DFT results

At the ωB97M-V/SMD//B3LYP-D4 level, the intermediate in the aqueous cleavage of the Hf-N bond of HfF3-NHHf(OH)3 (a cluster model of the oxidised surface of a nitride of Hf) by F⁻ (3 further explicit waters, etchant at 1 mol/L, a path on which the metal first binds the new group; at this point: with the bond whole and a new group other than water on the metal) shows a Wiberg bond index (WBI) for the Hf-N bond to the departing group of 0.44, an IAO partial charge of the central Hf of 1.83 e, an IAO partial charge of the leaving nitrogen atom of -1.01 e and a bond order (Wiberg) of the new Hf–O linkage of 0.61.
At the harmonic transition-state theory on rev-vdW-DF2 level, the CHCNH2* → CHCNH* + H* step on a η2-CuAl(001) slab with Al/Cu termination, Miller indices referred to axes b < c < a (remark: this method missed its lab check on barriers) shows a log10(k_f/s⁻¹) at 200 °C of -0.2, a log10(k_f/s⁻¹) at 300 °C of 2.1, a log10(k_f/s⁻¹) at 400 °C of 3.7, a log10 of the reverse rate constant in s⁻¹ at 300 °C, per site at unit coverages of 1.3 and a log10 of the reactive sticking coefficient at 300 °C of 0.0.
According to harmonic transition-state theory on optB88-vdW//rev-vdW-DF2, O2* → 2 O* on CH3-precovered Ru(0001) (5.9 CH3/nm²) (lateral cell area: 1.02 nm²) (remark: the same calculation in rev-vdW-DF2 missed its lab check on clean surfaces' barriers) has a log10 of the reverse rate constant in s⁻¹ at 300 °C, per site at unit coverages of -16.0.
According to r2SCAN+rVV10, the etch step (*Ge)2(*GeH)Ge(SH) + HF(g) → (*Ge)2(*GeH)GeF + H2S(g) (HF replacing SH) on dimerized Ge(100)-(2×1) with one SH at the same end of every dimer in the row and one H at the opposite end (at the Ge initially bonded to S at 2.27 Å and to Ge at 2.45, 2.46 and 2.51 Å, breaking its 2.27 Å bond, 1.28 nm² cell) (remark: its k-points omit Γ, so the gap may be too wide) has an E_HOMO (slab, before reaction, vs. vacuum) of -5.39 eV, an energy of the lowest unoccupied state of the initial slab, referenced to vacuum of -4.02 eV and a vacuum-referenced energy of the slab's highest occupied state after reaction and desorption of any volatile product of -5.46 eV.
At the RPBE//rev-vdW-DF2 level, Al(CH2CHCH2)Cl(ads) → Al(CH2CHCH2)(ads) + Cl(ads) on Al-terminated Ni2Al3(10-11) shows an energy barrier for the surface reaction from the adsorbed initial state of 0.20 eV.
At the ωB97X-D3(BJ) level, the homogeneous gas reaction in which Mo(C6H6)(CO)2 oxidatively adds HI to afford MoH(C6H6)I(CO)2 (remark: the path may end in a higher isomer of the product) shows an entropy of reaction at 298 K and 1 bar of -146.8 J/(mol K) and a ZPE contribution to the enthalpy of reaction of 11.3 kJ mol⁻¹.
At the DD-PBE0 on HSE06 geometries level, the O–Hf complex (O(i)–Hf(Zr)) in baddeleyite (zirconia) (charge +1, spin 1/2, about C1 symmetry, nucleus: Zr with 8 O at 2.10 to 2.30 Å, 2.19 Å from the atom with the most spin) (remark: this charge is never the stable one; the sign means little, as η is near 1) shows a quadrupole interaction constant eQV_zz/h for zirconium-91 of 33.5 MHz.
At the r2SCAN + Kubo-Greenwood on PBEsol geometries level, titanium atoms randomly occupying zirconium lattice sites in ZrN (zirconium nitride) in Fm-3m, #225 (mean over directions with stationary atoms, defect-to-lattice-site ratio 12.0:100, or 24% of the zirconium positions) shows an electrical resistivity in the T → 0 limit of 4.9 uOhm cm and a concentration-normalised residual resistivity of the defects of 0.41 μΩ cm per % of sites.
At the r2SCAN+rVV10 level, a gain peak (mostly the Si-H stretch of SiH bonded to three Si) in the infrared difference spectrum (after less before, reacting groups only, field normal to the surface, 20 cm-1 line width) of the step Si-H* + MoOCl4 → Si-MoOCl3* + HCl on Si(100)-(2×1), with one H on each dimer atom (1.2 nm² cell) (remark: not checked against measurements; the product may have lower forms) shows an increase in infrared intensity per cell (equivalent single line of the same height) of 1.5 km/mol.
At the rev-vdW-DF2 level, CH3CH(CH3)OH adsorbed on Ir(111) precovered with 1.9 (Cp) per nm² (1.61 nm² cell) (remark: this method missed its lab check on clean surfaces; the layer has a lower arrangement that the search missed; the clean surface's cell may differ in width; it binds differently on the clean surface) shows a shift in adsorption energy vs. the clean surface (positive if weaker) of 0.18 eV.
According to transition-state theory on RPBE with r2SCAN+rVV10's prefactor, a single tungsten adatom on Cu(111) whose surface layer is a quarter Pt (remark: not checked against measurements; the adatom is metastable, as it's lower once it enters or rearranges the surface; the added element's arrangement is assumed; the prefactor is assumed, and may be tenfold off) has a single-path rate of place exchange between adatom and surface atom at 25 °C of 3.3 s⁻¹, a single-path rate of place exchange between adatom and surface atom at 100 °C of 720 s⁻¹, a single-path rate of place exchange between adatom and surface atom at 250 °C of 330000 s⁻¹ and a single-path rate of place exchange between adatom and surface atom at 400 °C of 1e+07 s⁻¹.
At the rev-vdW-DF2 level, the band of the symmetric C-H stretch of CH3 bonded to three Mo (one mode per cell) at the reacting site after the step OMe* → O* + CH3* (earlier: OMe is adsorbed alone) on uncovered (110) face of molybdenum (A_cell = 1.1 nm²) (remark: such values missed their lab check in r2SCAN+rVV10; the product may have lower forms) shows a wave number (harmonic) of 2604 1/cm.
According to HSE06, Cl-doped amorphous Ga-Zn-O (one Cl_O, Ga:Zn = 1:2) (site mean) (remark: a learned potential made the glass; not checked against measurements) has a Fermi level, counted upwards from the conduction band minimum, at which the ion takes two electrons and parts into a neutral O vacancy and a distant ion (charge +1) of 0.02 eV.
At the r2SCAN with HSE06 band edges level, vanadium replacing Nb in ferroelectric lithium niobate in R3c, #161 (remark: less sure for a partly filled d or f shell; a charge may not be stable; the host's gap is unsure; this method missed its lab check) shows a (-/0) level relative to the valence band maximum of 3.54 eV, a (-/0) level's depth below the conduction band minimum of 1.49 eV, a (2-/-) level relative to the valence band maximum of 3.78 eV and a (2-/-) level's depth below the conduction band minimum of 1.25 eV.
At the r2SCAN ΔSCF on r2SCAN+rVV10 geometries level, a surface Y atom (bonded to 6 O, and to Cl of the adsorbate; 0.9 Å below the adsorbate-free surface's top heavy atom) beside reacted MoO2Cl2 (split into ClMoO2 (on O and Y) and Cl (on Y)) on OH-terminated bixbyite Y2O3(111) with a bridging OH density of 3.1 nm⁻² (adsorbed at an areal density of 0.52/nm²) (remark: its lab check passed, but had no case like this; other products may be lower; less sure for a transition metal in a compound) shows a ΔBE(Y 3d5/2) vs. the substrate peak of 0.56 eV, an initial-state term of ΔE_B(Y 3d5/2) relative to the substrate line of 0.50 eV and a relaxation contribution to the Y 3d5/2 chemical shift with respect to the substrate peak of 0.06 eV.
At the optB88-vdW//rev-vdW-DF2 level, the reaction Ni(CH2CHCH2)Cp(g) + 1/3 HCHO(g) → Ni(s) + 5/3 CpH(g) + 1/3 H2O(g) (remark: this method missed its lab check, putting depositions too far uphill) shows a reaction energy from total electronic energies of -0.60 eV, a Gibbs free energy of reaction at 200 °C and 1 bar partial pressure of each gas of -1.04 eV, a Gibbs free energy of reaction at 300 °C and 1 bar partial pressure of each gas of -1.12 eV and a Gibbs free energy of reaction at 400 °C and 1 bar partial pressure of each gas of -1.21 eV.